Calculated properties

B3LYP-D4/C-PCM gives the fourth intermediate in the aqueous cleavage of the Ti-O bond of Ti(OH)2F-OTi(OH)3 (a cluster model of TiO2) by H2O2 (keeping its O-O bond) (3 further explicit waters, etchant at 1 mol/L, a path on which the metal first binds the new group; at this point: with the bond whole and a new group other than water on the metal) a length of the Ti–O bond to the leaving group of 2.006 Å.
B3LYP-D4/C-PCM predicts that the third transition state in the aqueous cleavage of the Ti-O bond of Ti(OH)3-OSi(OH)3 (a cluster model of a silicate of Ti) by HF2⁻ (3 further explicit waters, etchant at 1 mol/L, a path on which the metal first binds the new group; at this point: 2 H transfers) has a length of the Ti–O bond to the leaving group of 2.101 Å and an unsigned wavenumber of the imaginary mode of 658 1/cm.
B3LYP-D4/C-PCM gives the third intermediate in the aqueous cleavage of the Ti-O bond of Ti(OH)3-OTi(OH)3 (a cluster model of TiO2) by H2O2 (keeping its O-O bond) (3 further explicit waters, etchant at 1 mol/L, a path on which the metal first binds the new group; at this point: with the bond whole and a new group other than water on the metal) a length of the Ti–O bond to the leaving group of 1.951 Å.
ωB97X-D3(BJ) predicts that gaseous TiOBr2 (name: dibromooxotitanium) has a Ti–O distance of 1.573 Å, a central atom–ligand distance d(Ti–Br) of 2.364 Å, a bromine–titanium–bromine angle of 128 degrees and an angle subtended at Ti by Br and O of 116 degrees.
B3LYP-D4/C-PCM predicts that Ti(OH)3-OSi(OH)3 dissolved in water (unreacted, with the bond to be attacked shown as a dash) has a length of the Ti–O bond to the leaving group of 1.827 Å.
B3LYP-D4/C-PCM predicts that the third transition state in the aqueous cleavage of the Ti-O bond of Ti(OH)3-OSi(OH)3 (a cluster model of a silicate of Ti) by F⁻ (3 further explicit waters, etchant at 1 mol/L, a path on which the metal first binds the new group; at this point: Ti-O breaks) has a length of the Ti–O bond to the leaving group of 2.826 Å and an unsigned wavenumber of the imaginary mode of 67 1/cm.
B3LYP-D4/C-PCM predicts that the second intermediate along the reaction coordinate for Ti–O cleavage by HF2⁻ in water (TiO2 modeled as a Ti(OH)3-OTi(OH)3 cluster) (3 further explicit waters, etchant at 1 mol/L, a path on which the metal first binds the new group; at this point: with the bond whole and a new group other than water on the metal) has a length of the Ti–O bond to the leaving group of 1.922 Å.
B3LYP-D4/C-PCM gives the first transition state in the aqueous cleavage of the Ti-O bond of Ti(OH)3-OTi(OH)3 (a cluster model of TiO2) by two HF (3 further explicit waters, etchant at 1 mol/L, its parts already together, a path on which the metal first binds the new group; at this point: Ti-F forms) a length of the Ti–O bond to the leaving group of 1.818 Å, an unsigned wavenumber of the imaginary mode of 38 1/cm, a Ti···F distance for the bond being formed of 2.833 Å and a ∠(incoming group···central atom–leaving group) of 74 degrees.
B3LYP-D4/C-PCM predicts that the third transition state in the aqueous cleavage of the Ti-O bond of Ti(OH)3-OTi(OH)3 (a cluster model of TiO2) by H2PO4⁻ (3 further explicit waters, etchant at 1 mol/L, a path on which the metal first binds the new group; at this point: 2 H transfers) has a length of the Ti–O bond to the leaving group of 2.004 Å and an unsigned wavenumber of the imaginary mode of 881 1/cm.
ωB97X-D3(BJ) predicts that gaseous Ti(O)H2 (name: dihydridooxotitanium) has a Ti–O distance of 1.580 Å, a central atom–ligand distance d(Ti–H) of 1.723 Å, a hydrogen–titanium–hydrogen angle of 118 degrees and an angle subtended at Ti by H and O of 109 degrees.
B3LYP-D4/C-PCM gives the second intermediate along the reaction coordinate for Ti–O cleavage by HF2⁻ in water (TiO2 modeled as a Ti(OH)2F-OTi(OH)3 cluster) (3 further explicit waters, etchant at 1 mol/L, a path on which the metal first binds the new group; at this point: with the bond whole and a new group other than water on the metal) a length of the Ti–O bond to the leaving group of 1.888 Å.
B3LYP-D4/C-PCM gives the third transition state in the aqueous cleavage of the Ti-O bond of Ti(OH)3-OTi(OH)3 (a cluster model of TiO2) by two HF (3 further explicit waters, etchant at 1 mol/L, its parts already together, a path on which the metal first binds the new group; at this point: Ti-F forms and 2 H transfers) a length of the Ti–O bond to the leaving group of 1.791 Å, an unsigned wavenumber of the imaginary mode of 87 1/cm, a Ti···F distance for the bond being formed of 2.840 Å and a ∠(incoming group···central atom–leaving group) of 76 degrees.
ωB97X-D3(BJ) gives gaseous Ti(OtBu)2⁻ (doublet, anion of: bis(tert-butoxo)titanium) a central atom–ligand distance d(Ti–O) of 1.848 Å and an oxygen–titanium–oxygen angle of 179 degrees.
ωB97X-D3(BJ) predicts that gaseous TiOI2⁺ (doublet, rearranged, cation of: diiodooxotitanium) has a Ti–O distance of 1.552 Å and a shortest Ti–I interatomic distance of 2.588 Å.
ωB97X-D3(BJ) predicts that gaseous Ti(OMe)⁻ (triplet, anion of: methoxotitanium) has a Ti–O distance of 1.902 Å.
B3LYP-D4/C-PCM gives the first intermediate (IM1) of the aqueous TiF3-OTi(OH)3 + H3PO4 reaction (Ti–O cleavage, TiO2 cluster model) (3 further explicit waters, etchant at 1 mol/L, a path on which the metal first binds the new group; at this point: with the bond whole and a new group other than water on the metal) a length of the Ti–O bond to the leaving group of 1.755 Å.